Computed values

We ran HSE06 hybrid DFT on the Ag1 Hg1 Rb1 Te2 (100) surface in C2/m (d_slab = 13.7 Å) (remark: doubtful: it includes the strain energy of another functional's geometry) and found that its γ_surf is 0.12 J m⁻².

When the Ge2 W1 (001) surface in Pnma (d_slab = 17.1 Å) is calculated with BEEF-vdW (remark: doubtful: it includes the strain energy of another functional's geometry), the γ_surf is 2.41 J m⁻².

When the Hf2 N2 Se1 (100) surface in Immm (d_slab = 7.1 Å) is calculated with MS2 (remark: doubtful: it includes the strain energy of another functional's geometry), the γ_surf is 1.55 J m⁻².

We ran SOGGA on the (111) surface of WIr3 in Pm-3m (6.7 Å film) and found that its γ_surf is 2.94 J m⁻².

When the Ag1 In8 (100) surface in I4/mmm (d_slab = 19.6 Å) is calculated with SevenNet-0 (machine-learned potential), the γ_surf is 0.26 J m⁻².

We ran DFT (PBEsol) on the Cr2 Mo1 (10-10) surface in P63/mmc (d_slab = 4.1 Å) and found that its γ_surf is 3.39 J m⁻².

When the (11-20) surface of Ti2VMoC4 in R3m (7.5 Å film) is calculated with DFT (PBEsol), the γ_surf is 3.38 J m⁻².

When the Ca1 Pd2 Sb1 (001) surface in Pnma (d_slab = 9.1 Å) is calculated with HISS (remark: doubtful: it includes the strain energy of another functional's geometry), the γ_surf is 1.10 J m⁻².